{"formula": "excess W atom dissolved in porous OSG (SiCOH) at two methyl groups per three Si", "case": "+1 charge state, average over supercells", "xc": "DFT (r2SCAN)", "remark": "the glass is a bond-switching model", "Bader charge of W at the start of migration [e]": 1.70, "total magnetization at the starting point of the migration path [μ_B]": 1.7, "nearest-neighbor distance of W in the initial state of migration [angstrom]": 1.68, "lattice strain energy of the amorphous network before the migration jump [eV]": 8.68}
{"formula": "RhSi", "sg": "Pnma", "case": "added W atom, having taken the site of one Rh, which it pushed off", "xc": "DFT (r2SCAN)", "QTAIM atomic charge q(W) [e]": 0.56, "local magnetic moment on W [μ_B]": 0.46, "relaxation volume ΔV_rel [Å3]": 24.1, "minimum W-Si distance [angstrom]": 2.47, "minimum W-Rh distance [angstrom]": 2.48}
{"formula": "Mo₃Al", "sg": "Pm3̄n", "case": "tungsten incorporated on the aluminum sublattice", "xc": "DFT (r2SCAN)", "QTAIM atomic charge q(W) [e]": -0.22, "local magnetic moment on W [μ_B]": 0, "relaxation volume ΔV_rel [Å3]": 4.1, "minimum W-Mo distance [angstrom]": 2.78}
{"formula": "clean m-ZrO₂(1̄11)", "case": "W atom (bonded to 6 C) of intact adsorbed W(CO)6, at a coverage of 0.75/nm²", "xc": "r2SCAN on r2SCAN+rVV10 geometries", "ground-state Bader charge of W [e]": 1.59, "Bader charge on W in the core-hole state, including the charge of the hole [e]": 1.30, "screening electrons gained by the adsorbate with the core hole (Bader count, which overstates charge transfer)": 0.17}
{"formula": "W_i in amorphous LaAlO₃", "case": "net charge 0, mean of per-cell minimum-energy sites", "xc": "DFT (r2SCAN)", "remark": "a learned potential made the glass", "electrons lost by W according to Bader charge analysis [e]": 0.31, "M_tot [μ_B]": 0.0}
{"formula": "4H-SiC(0001) with a monolayer of OH (one on each top Si site)", "case": "W atom (in F5W; bonded to 5 F, and to O of the surface) of the adsorbed product of the step O-H* + WF6 → O-WF5* + HF, at a coverage of 1.02/nm²", "xc": "r2SCAN on r2SCAN+rVV10 geometries", "remark": "an idealized termination; the product may have lower forms", "ground-state Bader charge of W [e]": 3.37}
{"formula": "Al(111) (clean surface)", "case": "W atom (in Cl4W; bonded to 4 Cl, and to 4 Al of the surface) of the adsorbed product of the step WCl5 → WCl4* + Cl*, at a coverage of 0.91/nm²", "xc": "r2SCAN on r2SCAN+rVV10 geometries", "remark": "the product may have lower forms", "ground-state Bader charge of W [e]": -0.07, "Bader charge on W in the core-hole state, including the charge of the hole [e]": -0.27, "ground-state local spin moment of W [μ_B]": 0.97, "local spin moment of W in the presence of the core hole [μ_B]": 0.88, "screening electrons gained by the adsorbate with the core hole (Bader count, which overstates charge transfer)": 1.03}
{"formula": "interstitial W in a-C:H (36 at.% H)", "case": "net charge +1, mean of per-cell minimum-energy sites", "xc": "DFT (r2SCAN)", "remark": "the glass is a bond-switching model", "electrons lost by W according to Bader charge analysis [e]": 1.51, "M_tot [μ_B]": 1}